Relaxed structures from a DFT study of Al on B's site next to Si on B's site in BN (P63/mmc); at the measured lattice

They can include metastable forms, forms that only their symmetry keeps from distorting, and reference structures, such as a clean host or a free molecule. Many lattices were held, and may come from another functional. Learned potentials proposed many of the starting structures, and made any amorphous part.

A supercell with the defect (1 Al, 82 B, 84 N and 1 Si atoms, charge +1), relaxed in r2SCAN:
168
Lattice="-8.764 6.5056 -6.661 -8.764 6.5056 6.661 8.764 6.5056 -6.661" pbc="T T T"
N 0.029 11.592 -11.662
B -1.225 12.32 -11.646
N -1.233 13.753 -11.645
B -6.26 9.405 -8.364
B -3.757 9.414 -8.392
B -1.251 9.413 -8.38
N -5.007 10.128 -8.372
N -2.503 10.129 -8.382
N 0 10.128 -8.352
B -5.007 11.575 -8.352
B -2.504 11.577 -8.36
N -3.755 12.298 -8.35
B 1.252 9.405 -8.341
B 3.756 9.403 -8.296
N 2.504 10.127 -8.316
B -0.002 11.573 -8.339
N -6.259 12.295 -8.333
N -1.251 12.298 -8.346
B -6.259 13.739 -8.324
B -3.756 13.742 -8.34
B -1.251 13.742 -8.339
N -5.007 14.466 -8.332
N -2.502 14.468 -8.342
B -5.013 15.907 -8.348
N -6.262 16.631 -8.343
B -9.915 14.509 -5.07
N -9.97 15.956 -5.11
N -1.253 5.049 -4.992
N -6.236 5.06 -4.999
N -3.744 5.053 -4.994
N 1.244 5.05 -4.991
N 3.744 5.096 -4.979
N 6.283 5.105 -4.988
B -7.481 5.789 -5.005
B -4.99 5.778 -5
B -2.499 5.773 -4.989
B -0.007 5.769 -4.988
B 2.485 5.789 -4.974
B 5.014 5.808 -4.981
N -7.48 7.224 -5.022
N -4.989 7.22 -5.005
N -2.501 7.215 -4.996
N -0.013 7.209 -4.988
N 2.483 7.22 -4.984
N 5.011 7.241 -4.974
B -8.731 7.943 -5.026
B -6.235 7.946 -5.025
B -3.746 7.942 -5.007
B -1.256 7.937 -4.992
B 1.231 7.932 -4.991
B 3.738 7.932 -4.994
B 6.27 7.97 -4.957
N -8.715 9.368 -5.042
N -6.227 9.386 -5.038
N -3.744 9.384 -5.004
N -1.263 9.379 -4.993
N 1.216 9.368 -5.003
N 3.718 9.358 -5.015
B -7.472 10.109 -5.045
B -4.986 10.113 -5.026
B -2.503 10.11 -4.997
B -0.023 10.103 -5.001
B 2.46 10.078 -5.015
N -0.038 11.547 -5.004
N -7.437 11.555 -5.048
N -4.976 11.557 -5.026
N -2.506 11.553 -4.992
B -6.212 12.287 -5.034
B -3.742 12.284 -5.004
B -1.271 12.28 -4.991
N -6.221 13.735 -4.997
N -3.743 13.729 -4.996
N -1.265 13.726 -4.983
B -7.463 14.465 -4.972
B -4.983 14.458 -4.995
B -2.503 14.453 -4.987
N -7.481 15.915 -4.997
N -4.987 15.902 -4.989
B -6.233 16.628 -4.994
B -8.722 16.661 -5.029
B -9.951 10.092 -4.875
B -8.674 12.264 -4.892
N -8.697 13.74 -4.924
N -9.822 11.477 -4.652
Al -11.273 12.331 -4.19
N -11.269 12.302 -2.097
B -12.549 11.558 -1.832
B -9.986 11.558 -1.833
B -11.268 13.775 -1.836
N -12.52 14.465 -1.775
N -10.016 14.465 -1.758
B 0.003 2.896 -1.657
N 1.254 3.619 -1.676
B 1.256 5.064 -1.654
N -7.511 5.79 -1.651
N -8.76 7.959 -1.664
B -11.266 9.401 -1.715
B -8.759 9.401 -1.672
B 1.251 9.399 -1.656
N -12.519 10.131 -1.728
N -10.014 10.13 -1.717
N -7.506 10.125 -1.654
B -15.032 11.568 -1.697
B -7.505 11.571 -1.671
B -0.002 11.57 -1.66
N -13.773 12.295 -1.746
N -8.763 12.295 -1.718
N -6.257 12.293 -1.658
N -1.253 12.292 -1.657
B -13.779 13.743 -1.75
B -8.757 13.743 -1.726
B -6.257 13.742 -1.666
B -1.252 13.741 -1.656
N -15.023 14.462 -1.718
N -7.512 14.463 -1.684
B -2.501 2.897 -1.621
N -3.755 3.622 -1.605
N -1.25 3.62 -1.628
B -6.266 5.061 -1.626
B -1.243 5.059 -1.594
N 0.002 5.787 -1.618
B -7.516 7.231 -1.637
B 0.008 7.227 -1.609
N -6.253 7.955 -1.565
N 1.251 7.956 -1.649
B -6.261 9.404 -1.589
B -1.246 9.402 -1.573
N -5.003 10.122 -1.565
N -2.506 10.121 -1.561
N -0.003 10.122 -1.641
B -5.005 11.578 -1.63
B -2.503 11.577 -1.629
N -3.755 12.294 -1.636
B -3.755 13.744 -1.643
N -5.007 14.464 -1.649
N -2.503 14.463 -1.641
B -3.753 5.057 -1.546
N -5.006 5.79 -1.543
N -2.502 5.788 -1.527
N -1.254 7.953 -1.54
B -5.042 7.21 -1.423
B -2.463 7.206 -1.404
B -3.754 9.442 -1.425
N -3.755 7.952 -1.066
Si -3.743 7.947 0.914
N -3.756 9.557 1.347
N -5.124 7.147 1.42
N -2.368 7.299 1.503
B -5.03 10.182 1.545
B -2.465 10.189 1.537
N -6.355 5.01 1.613
B -5.119 5.701 1.626
B -7.57 5.763 1.632
B -6.32 7.938 1.552
N -6.263 9.395 1.563
B -7.52 10.114 1.642
B -3.804 3.582 1.749
N -7.555 7.216 1.651
B -8.789 7.946 1.673
N -11.262 9.391 1.675
N -8.769 9.39 1.666
B -12.507 10.115 1.673
B -10.016 10.112 1.674
N -2.497 2.904 1.768
N -3.924 4.99 1.85
N -7.514 5.787 4.979
B -7.514 7.233 4.97
N -8.764 7.956 4.991
